DFT results

LaGaH6 [R-3m]
functional: optB86b-vdW
average DOS within approximately ±0.2 eV of the Fermi level: 0.066 states/eV per atom

Ni4Zr3 [I4/mmm]
functional: EAM (force field)
remark: doubtful: it relaxed to a cell whose proportions differ from the given one's by over 8%
modulus of rigidity (Hill average): 50.29 GPa
E_VRH: 133.5 GPa
single-crystal elastic constant C11: 163.1 GPa
single-crystal elastic constant C12: 115.0 GPa
single-crystal elastic constant C13: 107.2 GPa
single-crystal elastic constant C33: 176.6 GPa

Ga2ZnBa [Cmcm], at the lattice parameters of SrZnGa2
functional: DFT-PBEsol
average nearest-neighbor distance: 2.749 Å
average nearest-neighbor distance at the 17-coordinate Ba site: 3.383 Å

HgCd4S5 [R-3m]
functional: DFT-PBEsol
enthalpy of formation: -0.43 eV per atom

Te2As2Se [R-3m]
functional: HSE06+D3(BJ)
theoretical smallest valence-to-conduction band gap at the same k-point: 0.847 eV

Cu5In4Co [P3m1], at the lattice parameters of CoAg4Cu5
functional: DFT-PBEsol
net magnetic moment μ: 0.11 μB/atom

GaNaSbH [P63mc]
functional: DFT-r2SCAN
strong-absorption onset (α = 10 μm⁻¹): 2.419 eV
reflectivity R(λ = 589 nm): 30.58 %
optical constant n at 589 nm: 3.416
optical extinction coefficient at a wavelength of 589 nm: 0.427
optical constant n at 193 nm: 1.291
optical extinction coefficient at a wavelength of 193 nm: 2.361

Cu4CdSnS6 [P2/m]
functional: PET-OMat-S (machine-learned potential)
incompressibility: 74 GPa